First-principles data

r²SCAN predicts that Sr2PdAl3 [P63/mmc] has a mean Bader basin volume (Sr) of 19.2 Å³, a mean Bader basin volume (Pd) of 30.1 Å³ and a mean Bader basin volume (Al) of 22.2 Å³.

r2SCAN+U predicts that KPuSn2F8 [P-1] has a mean Bader basin volume (K) of 19.8 Å³, a mean Bader basin volume (Pu) of 18.2 Å³, a mean Bader basin volume (Sn) of 23.1 Å³ and a mean Bader basin volume (F) of 16.0 Å³.